Simulation summary

crystal & case & method & remark & result \\
\hline
bare monoclinic ZrO2(-111) & ordered monolayer of the thiol C11H24S (R-SH → RS* + H*, R = undecyl, H* on a surface anion) & BEEF-vdW on rev-vdW-DF2 geometries & not checked against measurements; a small difference, which magnifies errors; at one density or more, protons moved, so the layer isn't quite the equation's product & reaction energy per added molecule (on going from 2.25 to 4.51 per nm², negative if favourable) -0.8 eV \\
amorphous Si3N4 with 4.3×10¹⁴ cm⁻² NH2 and 4.3×10¹⁴ cm⁻² NH & inhibitor layer of octylphosphonic acid (bound by OctPO3H2 + NH2* → PC8H18O3* + NH3), surface cell area 1.16 nm² & HSE06-D3(BJ)//r2SCAN+rVV10 & r2SCAN+rVV10 missed its lab check on layers' densities and losses; one patch of a glass that a learned potential made; the slab has a lower form & reaction energy per added molecule (from 0 to 0.9 per nm²) -2.02 eV; reaction energy per added molecule (from 0.9 to 1.7 per nm²) -2.40 eV; reaction energy per added molecule (from 1.7 to 2.6 per nm²) -1.72 eV; reaction energy per added molecule (from 2.6 to 3.4 per nm²) -1.17 eV; reaction energy per added molecule (from 3.4 to 4.3 per nm²) -1.58 eV \\
Al2O3(0001) (α phase, clean surface) & ordered monolayer of the phosphonic acid C12H24F3O3P (R-PO(OH)2 → RPO3H* + H*, R = 12,12,12-trifluorododecyl, H* on a surface anion) & r2SCAN+rVV10 on rev-vdW-DF2 geometries & not checked against measurements; a small difference, which magnifies errors; at one density or more, includes a rearrangement of the surface; at one density or more, protons moved, so the layer isn't quite the equation's product & reaction energy per added molecule (on going from 3.41 to 3.83 per nm², negative if favourable) -3.4 eV \\
pristine W(110) & ordered monolayer of the phosphonic acid C11H25O3P (R-PO(OH)2 → RPO3H* + ½ H2, R = undecyl) & rev-vdW-DF2 & not checked against measurements; a small difference, which magnifies errors & reaction energy per added molecule (on going from 3.54 to 4.04 per nm², negative if favourable) -3.9 eV; reaction energy per added molecule (on going from 4.04 to 4.72 per nm², negative if favourable) -4.5 eV \\
clean TiN(100) & inhibitor layer of ethanethiol (bound by EtSH → C2H5S* + ½ H2), surface cell area 1.78 nm² & RPBE//r2SCAN+rVV10 & r2SCAN+rVV10 missed its lab check on layers' densities and losses & reaction energy per added molecule (from 0 to 0.6 per nm²) -0.45 eV; reaction energy per added molecule (from 0.6 to 1.1 per nm²) -0.49 eV; reaction energy per added molecule (from 1.1 to 1.7 per nm²) -0.35 eV; reaction energy per added molecule (from 1.7 to 2.2 per nm²) -0.41 eV; reaction energy per added molecule (from 2.2 to 3.4 per nm²) -0.24 eV; reaction energy per added molecule (from 4.5 to 5 per nm²) 0.43 eV \\
hydrogen-terminated silicon (111) surface with a single hydrogen atom on every outermost silicon atom & ordered monolayer of the alkene C6H12 (Si-H* + R-CH=CH2 → Si-CH2CH2R*, R = butyl) & optB88-vdW on rev-vdW-DF2 geometries & not checked against measurements; a small difference, which magnifies errors & reaction energy per added molecule (on going from 3.13 to 3.91 per nm², negative if favourable) -1.9 eV; reaction energy per added molecule (on going from 3.91 to 5.21 per nm², negative if favourable) -0.5 eV \\
bare Mo(110) & ordered monolayer of the phosphonic acid C6H7O3P (R-PO(OH)2 → RPO3* + H2, R = phenyl) & optB88-vdW on rev-vdW-DF2 geometries & not checked against measurements; a small difference, which magnifies errors & reaction energy per added molecule (on going from 3.58 to 4.09 per nm², negative if favourable) -3.8 eV; reaction energy per added molecule (on going from 4.09 to 4.77 per nm², negative if favourable) -1.5 eV \\
a-HfO2 slab with 6.7 surface OH per nm² & inhibitor layer of isopropanol (bound by iPrOH + OH* → C3H7O* + H2O), surface cell area 1.19 nm² & rev-vdW-DF2//r2SCAN+rVV10 & r2SCAN+rVV10 missed its lab check on layers' densities and losses; one patch of a glass that a learned potential made; the full layer is unfavourable at 200 °C and 100 Pa & reaction energy per added molecule (from 4.2 to 5 per nm²) 0.51 eV; reaction energy per added molecule (from 5 to 5.9 per nm²) 1.44 eV \\
pristine Ta(110) & ordered monolayer of the carboxylic acid C19H38O2 (R-COOH → RCOO* + ½ H2, R = octadecyl) & rev-vdW-DF2 & not checked against measurements; a small difference, which magnifies errors; at one density or more, a carboxylate has bent over, and binds through its carbon too & reaction energy per added molecule (on going from 3.72 to 4.35 per nm², negative if favourable) -7.6 eV; reaction energy per added molecule (on going from 4.35 to 5.21 per nm², negative if favourable) -2.3 eV \\
bare Cu(111) & inhibitor layer of acetylacetone (enol) (bound by Hacac → C5H7O2* + ½ H2), 1.48 nm² cell & optB88-vdW//r2SCAN+rVV10 & r2SCAN+rVV10 missed its lab check on layers' densities and losses & reaction energy per added molecule (from 0 to 0.7 per nm²) -0.40 eV; reaction energy per added molecule (from 0.7 to 1.3 per nm²) -0.62 eV; reaction energy per added molecule (from 1.3 to 2 per nm²) -0.48 eV; reaction energy per added molecule (from 2 to 2.7 per nm²) -0.51 eV; reaction energy per added molecule (from 2.7 to 3.4 per nm²) 0.05 eV \\
clean Cu2O(111) surface & ordered monolayer of the amine C4H11N (R-NH2 → RNH2*, R = butyl) & rev-vdW-DF2 & not checked against measurements; a non-stoichiometric surface may be more stable; a small difference, which magnifies errors; at one density or more, not every molecule is bonded to the surface; at one density or more, includes a rearrangement of the surface & reaction energy per added molecule (on going from 3.23 to 4.84 per nm², negative if favourable) -0.8 eV \\
bare monoclinic WO3(001) & ordered monolayer of the amine C6H7N (R-NH2 → RNH2*, R = phenyl) & r2SCAN+rVV10 on rev-vdW-DF2 geometries & not checked against measurements; a small difference, which magnifies errors & reaction energy per added molecule (on going from 1.84 to 3.69 per nm², negative if favourable) -1.6 eV \\